DFT results

Q: What does GGA-PBEsol give for TiCoZn₂ [#123]?
A: The formation energy is -0.1 eV per atom.

Task: estimate the GGA-PBE result for a two-dimensional crystal of ordered W₀.₅Mo₀.₅S₂.
Answer: formation energy -0.7 eV per atom

Q: What does GGA-PBEsol give for CuGeO₂ [#36] (remark: doubtful: it relaxed to a cell whose proportions differ from the given one's by over 8%)?
A: The formation energy is -0.8 eV per atom.

Task: estimate the LDA result for LaMn₃Si₂ [#191] (FM).
Answer: formation energy -0.3 eV per atom

Task: estimate the PBE+U result for Cs₂VFeF₈ [#13].
Answer: formation energy -3.0 eV per atom

Q: What does LDA give for Bi2Sc2Se3Te3 [Cm] (remark: doubtful: it includes the strain energy of another functional's geometry)?
A: The formation energy is -0.8 eV per atom.

Q: What does r²SCAN give for dizinc stannate (Zn₂SnO₄) [#55] (remark: doubtful: it includes the strain energy of another functional's geometry)?
A: The formation energy is -1.7 eV per atom.

Q: What does GGA-PBE give for Sc₂CN [#123]?
A: The formation energy is -1.0 eV per atom.

Task: estimate the LDA result for In₆N₂As₃Sb [#156].
Answer: formation energy 0.1 eV per atom

Task: estimate the GGA-PBE result for NiCu2 [I4/mmm].
Answer: formation energy 0.0 eV per atom

Q: What does MS2 give for C15 ZrZn2 [Fd-3m]?
A: The formation energy is -0.3 eV per atom.
Experiment gives it a formation enthalpy of -148 kJ/mol (298 K).

Q: What does GGA-PBE give for La₂Cu₉Ni₃As₇ [#174]?
A: The formation energy is -0.3 eV per atom.

Task: estimate the PBE+U result for LiBa₂Mn₃O₆ [#69].
Answer: formation energy -2.2 eV per atom

Q: What does LDA give for FeCoNi₂ [#225]?
A: The formation energy is 0.2 eV per atom.

Task: estimate the rev-vdW-DF2 result for Sn₄C₃Ge [#38].
Answer: formation energy 0.9 eV per atom

Task: estimate the PBE+U result for Gd₂Pr₃Ni₂ [#15].
Answer: formation energy -0.2 eV per atom

Q: What does revTPSS give for tungsten hemicarbide (W₂C) [#58]?
A: The formation energy is -0.1 eV per atom.
Measurements on W2C (β) find a formation enthalpy of -0.0898 eV/atom (single crystal).

Task: estimate the r²SCAN result for Hf₅Nb₂N₇ [#12].
Answer: formation energy -1.7 eV per atom

Task: estimate the rev-vdW-DF2 result for Sc₂Ga₂AlN₅ [#160] (remark: doubtful: it includes the strain energy of another functional's geometry).
Answer: formation energy -1.2 eV per atom

Task: estimate the SevenNet-0 (machine-learned potential) result for HgGaSn₂O₆ [#146].
Answer: formation energy -1.3 eV per atom

Task: estimate the r2SCAN+D3(BJ) result for InB₃N₃Sb [#25] (remark: doubtful: it includes the strain energy of another functional's geometry).
Answer: formation energy -0.2 eV per atom

Q: What does MACE-MPA-0 (machine-learned potential) give for PbGaAlTe₄ [#23]?
A: The formation energy is -0.4 eV per atom.

Q: What does GGA-PBEsol give for ordered ZnSe₀.₅Te₀.₅ [#115]?
A: The formation energy is -0.5 eV per atom.

Q: What does MS2 give for low-temperature monoclinic barium bismuth oxide [#14] (remark: doubtful: it includes the strain energy of another functional's geometry)?
A: The formation energy is -2.0 eV per atom.

Task: estimate the PET-OMat-S (machine-learned potential) result for Y₂Sc₄InN₇ [#160].
Answer: formation energy -1.6 eV per atom

Task: estimate the MACE-MPA-0 (machine-learned potential) result for LiBaBi [#187].
Answer: formation energy -0.8 eV per atom

Task: estimate the r²SCAN result for Au₃Sn [#187] (remark: doubtful: it includes the strain energy of another functional's geometry).
Answer: formation energy 0.2 eV per atom

Q: What does MS2 give for Mg2CdSe2S [Cmc21] (remark: doubtful: it includes the strain energy of another functional's geometry)?
A: The formation energy is -1.1 eV per atom.

Task: estimate the vdW-DF result for NbTiS₄ [#187] (remark: doubtful: it includes the strain energy of another functional's geometry).
Answer: formation energy -1.3 eV per atom

Task: estimate the GGA-PBEsol result for SrRu₂NbO₆ [#225].
Answer: formation energy -1.2 eV per atom

Task: estimate the GGA-PBEsol result for TiCrN₂ [#156] (remark: doubtful: it includes the strain energy of another functional's geometry).
Answer: formation energy -1.0 eV per atom

Q: What does SevenNet-0 (machine-learned potential) give for GeSn3O8 [P-4m2]?
A: The formation energy is -1.6 eV per atom.